Simulation summary

Q: What does r2SCAN molecular dynamics give for one impact of a neutral 25 eV Ar atom on hydroxylated monoclinic HfO2(-111), with 2.3 terminal OH and 2.3 bridging OH per nm², after 3.1 exchanges per nm² of OH for Cl (incident along the normal, on a line that passes 0.33 Å from Hf 1.4 Å below the top and 1.66 Å from O 0.9 Å below the top, slab at 0 K, depths below the host's highest atom, negative above it) (remark: one trajectory, not a mean)?
A: The increase in potential energy at t = 1.2 fs is -0.03 eV, the increase in potential energy at t = 7.1 fs is -0.07 eV, the increase in potential energy at t = 13 fs is -0.05 eV, the increase in potential energy at t = 18.9 fs is 0.64 eV, the increase in potential energy at t = 24.9 fs is 7.39 eV and the increase in potential energy at t = 30.1 fs is 20.58 eV.

Q: What does r2SCAN molecular dynamics give for the recoil ejection of Si from the surface of Si0.5Ge0.5(100)-(2×1), with one H on each dimer atom (kick along the outward normal to the Si atom, which has 3 Si-Ge and 1 Si-Si bonds to the surface and lies 2.69 Å below the highest atom, 1.22 nm² cell at 0 K, one trajectory after a recoil of 11.6 eV)?
A: The increase in potential energy at t = 56.05 fs is 7.35 eV, the increase in potential energy at t = 68.57 fs is 8.15 eV, the increase in potential energy at t = 81.77 fs is 8.72 eV, the increase in potential energy at t = 99.37 fs is 9.24 eV, the increase in potential energy at t = 119.17 fs is 9.62 eV and the increase in potential energy at t = 145.57 fs is 9.88 eV.

Task: estimate the r2SCAN molecular dynamics result for the recoil ejection of CuO from the surface of O-modified Cu(111) (1.5 O nm⁻² added to the bare surface) (collective kick of the CuO unit (shared ligands in) along the surface normal, outward, 9 Cu–Cu and 2 O–Cu bonds to the surface, Cu at −1.09 Å relative to the highest atom, 0.66 nm² cell, 0 K, one 7.744 eV trajectory).
Answer: increase in potential energy at t = 13.43 fs 0.92 eV, increase in potential energy at t = 26.17 fs 1.79 eV, increase in potential energy at t = 41.91 fs 2.35 eV, increase in potential energy at t = 61.77 fs 3.28 eV, increase in potential energy at t = 81.8 fs 3.96 eV and increase in potential energy at t = 100.89 fs 4.62 eV

Task: estimate the r2SCAN molecular dynamics result for one impact of a neutral 50 eV Ar atom on α-quartz SiO₂(0001) (9.7 geminal silanols per nm²) with 6.3 OH per nm² replaced by Cl (along the surface normal, aiming point 0.1 Å from the uppermost Si atom, trajectory missing Cl 2.7 Å above the top by 1.97 Å and H 1.7 Å above the top by 1.32 Å, 0 K slab, depth d > 0 below the host's highest atom, d < 0 above it) (remark: the total energy wasn't well conserved; one trajectory, not a mean).
Answer: increase in potential energy at t = 0.8 fs -0.01 eV, increase in potential energy at t = 5 fs 0.08 eV, increase in potential energy at t = 9.2 fs 0.52 eV, increase in potential energy at t = 13.4 fs 1.87 eV, increase in potential energy at t = 17.7 fs 3.48 eV and increase in potential energy at t = 22.1 fs 2.98 eV